Calculated properties

Calculations on thermal ALD of Ru on Ru(0001) from Ru(C6H6)(tmm), then O2, then CH3OH (doses: 10 Pa for 2 s then 100 Pa for 10 s then 100 Pa for 10 s, with 5 s purges, tmm: trimethylenemethane) with a mean-field microkinetic model on rev-vdW-DF2 (worse than guessing on published processes) (remark: this model missed its lab check; the model has no sink for the precursor's carbon, so any that stays limits growth; no sign that the precursor is stable; rests on which adsorbates are assumed to crowd each other; the precursor may go on decomposing, so the real window may end far lower; the film may be impure) yield an atomic layer deposition window, upper temperature (scanned 50–400 °C) of 400 °C. With a mean-field microkinetic model on rev-vdW-DF2 (worse than guessing on published processes), we obtain for thermal ALD of Rh on Rh(211) from [RhCl(PF3)2]2, then NH3 (doses: 10 Pa for 2 s then 100 Pa for 10 s, with 5 s purges) (remark: this model missed its lab check; every site acts as a step edge in the model; rests on which adsorbates are assumed to crowd each other) an atomic layer deposition window, upper temperature (scanned 50–400 °C) of 325 °C. With a mean-field microkinetic model on r²SCAN+rVV10//rev-vdW-DF2 (worse than guessing on published processes), we obtain for thermal Ir ALD (Ir(C2H4)2(acac) + NH3) on Ir(111) (doses: 10 Pa for 2 s then 100 Pa for 10 s, with 5 s purges, acac: acetylacetonate) (remark: this model missed its lab check; the model has no sink for the precursor's carbon, so any that stays limits growth; no sign that the precursor is stable) an atomic layer deposition window, upper temperature (scanned 50–400 °C) of 400 °C.